At the rev-vdW-DF2//r²SCAN+rVV10 level, adsorbed CF₄ on amorphous HfO₂ at an OH coverage of 6.7 groups per nm² (not dissociated, surface concentration 0.84E14 cm-2) (remark: not checked against measurements; one small patch, and a learned potential made the glass) shows an adsorption energy, defined as E(adsorbate/surface) − E(surface) − E(free adsorbate) of -0.23 eV.
According to HSE06-D3(BJ)//r²SCAN+rVV10, the reaction Si-H* + HfCl4 → Si-HfCl3* + HCl on (0001) face of 4H-SiC with a single hydrogen atom on every outermost silicon (surface cell area 0.98 nm²) (remark: not checked against measurements; on the hexagonally stacked one of this polytype's two terraces) has a reaction energy from the separated reactants to the adsorbed products of 1.54 eV, an overall reaction energy, separated reactants to separated products of 1.78 eV and an E_des of the gaseous product of 0.24 eV.
At the HSE06 on r²SCAN geometries level, a Ga atom (bonded to 5 O; 2.44 Å from the defect) at an O vacancy holding two H (charge +2; as one H on metal and a hydroxyl; the missing O was bonded to 4 Ga; nearest metals Ga at 1.8 Å, Ga at 2.0 Å, Ga at 2.2 Å, Ga at 2.2 Å and Ga at 3.3 Å) in amorphous InGaO_x (In/Ga = 1/2) (remark: such values missed their lab check; a learned potential made the glass) shows a C_Q (e²qQ/h) of ⁷¹Ga of 18.8 MHz.
According to r²SCAN, hexagonal Si₃N₄ (P6₃/m, no. 176) (isostructural with β-Si₃N₄) has a Bader charge of Si (on the site beside 4 N) of 3.11 e and a Bader charge of N (on the site beside 3 Si) of -2.33 e.
At the rev-vdW-DF2 level, RuCl3 adsorbed on Ru(0001) (remark: some starts fell apart, so it may be short-lived) shows a minimum Ru(ads)-Ru(surf) bond distance of 2.40 angstrom, a d(Cl_ads–Ru_surf), shortest of 2.42 angstrom and a largest Ru-Cl bond length inside the adsorbate of 2.61 angstrom.
At the rev-vdW-DF2 level, MoF2 adsorbed on Si-terminated Mo5Si3(110) (remark: this method missed its lab check) shows an E_f [reference phases: Mo(s), HF(g), H₂(g)] of -1.08 eV.
At the r²SCAN level, the boron-boron pair (BSi–BSi) in α-quartz SiO₂ (P3₂21, no. 154) (charge -1, C1 symmetry, local vibrational mode: the 2nd highest of 3, shared by the defect's B and B, in a phonon gap) (remark: its lab check passed, but had no case like this; may lie within the host's longitudinal optical band) shows a harmonic frequency shift Δω of the defect with a ¹⁰B–¹⁰B pair relative to ¹¹B–¹¹B of 22.4 cm-1.
At the transition-state theory on optB88-vdW//r²SCAN+rVV10 level, the reaction Ru(EtCp)2 → C14H17Ru* + H* (by C-H scission; Ru(EtCp)2 = bis(ethylcyclopentadienyl)ruthenium) at a full inhibitor layer of (dimethylamino)trimethylsilane (bound by SiMe3(NMe2) → SiC5H14N* + ½ H2; 2.0 per nm²) on pristine Mo(110) (surface cell area 1.54 nm², p = 10 Pa) (remark: not checked against measurements; assumes that the H is carried off; the inhibitors move aside, over an unknown barrier; with estimated vibrations) shows a log10 of the net rate per site in s⁻¹ at 150 °C, for this reaction in the absence of competing ones of -5.8, a log10 of the net rate per site in s⁻¹ at 250 °C, for this reaction in the absence of competing ones of -5.0 and a log10 of the net rate per site in s⁻¹ at 350 °C, for this reaction in the absence of competing ones of -4.4.
At the HSE06 on r²SCAN geometries level, an In atom (neighbours O at 2.09, 2.10, 2.17, 2.21, 2.32 and 2.40 Å; nearest metal Zn at 3.06 Å; 7.09 Å from the defect) at an O vacancy holding one H (charge 0; as H on metal; the missing O was bonded to 1 In, 2 Ga and 1 Zn; nearest metals Ga at 1.8 Å, In at 2.5 Å, Ga at 2.6 Å, Zn at 2.6 Å and Zn at 3.3 Å) in amorphous InGaZnO4 of low density (5.53 g/cm³) (remark: a learned potential made the glass; it may ionize in a larger cell; this form is never the stable one in HSE06) shows an atomic s spin population ρ_s in the PAW sphere of 0.002 electrons, a n_p↑ − n_p↓ within the atomic PAW sphere of 0.000 electrons and a d-orbital spin population in the atom's PAW sphere of 0.000 electrons.
According to RPBE on rescaled rev-vdW-DF2 geometries, phosphorus substituted for one aluminum atom 2.7 Å beneath the aluminum-terminated (110) surface of gamma TiAl (indices in the basis of the four-atom cell's lattice vectors) (remark: the same calculation in rev-vdW-DF2 missed its lab check on pure metals) has a reaction energy of P-for-Al substitution by PH₃ gas, with 3/2 H₂(g) and solid Al as by-products of -0.08 eV and a segregation energy E_seg with respect to the same type of site at a depth of 5.5 Å (negative if this site is favoured) of 0.09 eV.
According to RPBE//rev-vdW-DF2, the surface step Rh(CH₂CHCH₂)(CO)₂* + H* → Rh(CO)₂* + CH₃CHCH₂* on the (111) face of rhodium (remark: this method puts whole depositions too far uphill) has a ΔE_rxn (species adsorbed separately) of 0.41 eV.
According to r²SCAN+rVV10, butanal adsorbed on Co(0001), with a full layer of H in fcc hollows (not dissociated, surface concentration 1.19E14 cm-2) (remark: at best metastable, as a reacted form is lower in r2SCAN+rVV10) has an E_def,surf of 0.00 eV, a deformation energy of the adsorbate of 0.00 eV, an E_int between the deformed adsorbate and surface of -0.46 eV and a nonlocal dispersion contribution to the adsorption energy of -0.34 eV.
In the lab, ZrAg (P4/nmm) shows a = 3.471, c = 6.603 Å (B11). At the GGA-PBEsol level, B11 ZrAg shows an a of 3.446 angstrom and a lattice constant c of 6.527 angstrom.
According to r²SCAN with semicore states, a Zn atom (bonded to 4 O at 1.95 to 2.07 Å) in amorphous phase of In-Ga-Zn-O with 2:1:2 cation stoichiometry (defect-free, melt-quenched sample 3) (remark: such values missed their lab check; a learned potential made the glass) has a ⁶⁷Zn quadrupole coupling C_Q (eQV_zz/h) of 27.7 MHz.
According to r²SCAN, an O vacancy near the (112̄0)-oriented 4H-SiC/SiO₂ interface (site in the amorphous SiO₂ film, 3.9 Å off interface 1, CN = 2 (Si)) (remark: one site in one model; shallow levels aren't counted) has a stable charge state q for all Fermi levels in the 4H-SiC gap of 0.00 e.
At the TASK level, Cu on Ga's site near the interface of amorphous Al2O3 on amorphous InGaZnO4 (1.9 Å into the amorphous InGaZnO4 from interface 1) (remark: one site in one model; the glass itself may hold the carrier; includes a wider rearrangement of the stack; its depth differs with its charge; the same calculation in HSE06 missed its lab check) shows a thermodynamic charge-state transition energy (+2/0) measured from the valence band top of amorphous InGaZnO₄ of 0.13 eV.
According to ωB97M-V//ωB97X-D3(BJ), the Cl⁻ + AlH dissociation channel of isolated AlHCl⁻ (remark: not checked against measurements) has a ΔE_diss(0 K) of 1.59 eV.
According to HSE06, N on O's site in monoclinic ZrO2 (P21/c) (charge +2, spin 1/2, on the O site with 3 Zr at a mean 2.09 Å, about C1 symmetry, nucleus: Zr with 6 O at 2.06 to 2.27 Å and 1 N at 2.26 Å, 2.26 Å from the atom with the most spin) (remark: the isotropic part is numerically unsure by about 3 MHz; the isotropic part lacks core polarization) has an isotropic hyperfine parameter a for zirconium-91 of 9.01 MHz.
At the r²SCAN level, a Zn atom (bonded to 4 O; 3.00 Å from the defect) at interstitial H (charge -1; as H on metal; nearest metals Zn at 1.7 Å, Zn at 1.9 Å, Zn at 2.3 Å, Zn at 2.8 Å and Zn at 3.0 Å) in amorphous GaZnO_x (Ga/Zn = 1/1) (remark: such values missed their lab check; a learned potential made the glass; usually not the lowest form at this charge; includes a lasting rearrangement of the glass; the sign means little, as η is near 1) shows a ⁶⁷Zn quadrupole coupling C_Q (eQV_zz/h) of -21.3 MHz and an EFG tensor asymmetry of 0.97.
According to r²SCAN + defect scattering theory, iron on a lattice site (FeIr) in cubic Ir (Fm3̄m, no. 225) (remark: spin-orbit coupling would change it; the functionals differ widely) has a dilute-limit defect resistivity per at.% of 3.09 μΩ cm per at.%.
According to ωB97M-V//ωB97X-D3(BJ), the ligand-exchange pathway from AlH(CH₃)₂ + BCl₃ to AlH(CH₃)Cl + BCl₂CH₃ in the gas phase (remark: not checked against measurements) has a ΔH_r(T = 298 K) of -109.6 kJ/mol, a Gibbs free energy change for the reaction at 100 °C and 1 bar of -113.1 kJ/mol, a Gibbs free energy change for the reaction at 200 °C and 1 bar of -113.9 kJ/mol, a Gibbs free energy change for the reaction at 300 °C and 1 bar of -114.6 kJ/mol and a Gibbs free energy change for the reaction at 400 °C and 1 bar of -115.3 kJ/mol.
According to r²SCAN+rVV10, the reaction O-HfCl3* + H2O → O-HfCl2(OH)* + HCl (co-reactant's ligand exchange; following O-H* + HfCl4 → O-HfCl3* + HCl; the grafted Hf is bonded to two O and one OH of the surface) on amorphous Ta2O5 with 4.7 OH per nm² (1.27 nm² cell) (remark: not checked against measurements; one patch of a glass that a learned potential made; other bonds change too) has a reaction energy ΔE, separated reactants → separated products of 0.34 eV, a ΔE_rxn from the separated reactants to the adsorbed products, prior to desorption of -0.16 eV and a desorption energy of the gas-phase product of 0.50 eV.
At the harmonic transition-state theory on rev-vdW-DF2 level, (CH₃)₃CNH ligand loss from Mo((CH₃)₃CNH)(NH₂)* to give Mo(NH₂)* and (CH₃)₃CNH* on the Mo/N-terminated β-Mo₂N(001) surface (remark: this method missed its lab check on barriers) shows a log10(k_rev/s⁻¹) at 300 °C, per site at unit coverages of 11.3.
According to harmonic transition-state theory on r²SCAN+rVV10//rev-vdW-DF2, CNH₂* → NH₂* + C* on Ni/Si-terminated NiSi(111) (remark: the same calculation in rev-vdW-DF2 missed its lab check on barriers; the surface itself rearranges) has a log10(k_rev/s⁻¹) at 300 °C, per site at unit coverages of -1.2.
At the HSE06 level, diffusion of the pair of substitutional Ge and a vacancy on Si sites along the Σ5 (001) twist grain boundary in diamond-cubic Si (with charge 0) (remark: not checked against measurements; a lower path may exist) shows a migration energy along [1̄30] of 2.61 eV.
At the LDA level, a 5-layer stack of BN in Ab Bc Ab Bc Ab stacking (stacking listed bottom to top, anions in uppercase) (remark: not checked against measurements; the LDA lacks long-range dispersion) shows an areal binding energy per interlayer interface of 10.30 meV/Å².
At the r²SCAN + defect scattering theory level, Ge on Al's site in Al3Sc (Pm-3m) (remark: not checked against measurements) shows a dilute-limit defect resistivity per at.% of 1.50 μΩ cm per at.%.
At the ωB97M-V/SMD//B3LYP-D4 with no outer waters level, [NbO(C₅H₇O₂)(OH)₂(H₂O)] in aqueous solution (distorted octahedral, singlet, ligand bound by 2 carbonyl O; ligand, in any protonation state: acetylacetonate) shows a highest occupied MO energy of -9.220 eV, an E(LUMO) (may correspond to a diffuse state) of 0.202 eV, a ΔE_solv (continuum model) of -118.3 kJ/mol and a molecular dipole moment of 12.55 D.
At the r²SCAN+rVV10//rev-vdW-DF2 level, decomposition of surface-bound CH₃C(CH₃)C(CH₃)CH₃ to CH₃C(CH₂)C(CH₃)CH₃* and H* on Ru/Si-terminated CsCl-type RuSi (110) (remark: the same calculation in rev-vdW-DF2 missed its lab check) shows a forward activation barrier from the adsorbed reactant of 0.90 eV and a TS energy vs. gas-phase reactant of 0.00 eV.
According to ωB97M-V//ωB97X-D3(BJ), the gas-phase dissociation W(vinyl)Cl5 → W(vinyl)Cl4 + Cl (remark: not checked against measurements) has a bond dissociation energy at 0 K of 1.70 eV.
According to r²SCAN on r²SCAN+rVV10 geometries, an unsupported (111) nanosheet comprising 8 cationic layers of m-Hf₀.₅Zr₀.₅O₂ (P21/c) (Hf and Zr ordered in alternating planes, 4 × (O → 2 F) per face per 49 Å² surface cell) (remark: not checked against measurements) has a surface energy (mean of both faces, relative to the crystal and free HF and H2O at 0 K) of -0.92 J/m2, an E − E_ref (ref.: bulk monoclinic P21/c with isolated HF and H₂O at 0 K) of -176.0 meV per cation, an E_sub per substitution of 2 F for one O on the pristine slab, using HF and producing H₂O (negative when energetically favoured) of -1.781 eV and a magnitude of the vacuum potential step across the slab of 0.03 eV.
At the DD-PBE0 on HSE06 geometries level, copper on the aluminum site (CuAl) in α-Al₂O₃ (R3̄c, no. 167) (charge +1, spin 1/2, about C1 symmetry, nucleus: Al with 6 O at 1.84 to 1.96 Å, 2.81 Å from the atom with the most spin) (remark: the isotropic part lacks core polarization) shows an isotropic hyperfine parameter a for ²⁷Al of -7.68 MHz and a b(²⁷Al) = (A_∥ − A_iso)/2 of 0.57 MHz.